Computed values

Within PBE+D3, CuPt-ordered GaInSb2 is found to have a relative energy E_rel (reference: P-4m2 ordering) of 5.953 meV/atom. Within DFT (LDA), CuPt-ordered Ga2PAs (No. 160) is found to have a relative energy E_rel (reference: P-4m2 ordering) of 1.520 meV/atom.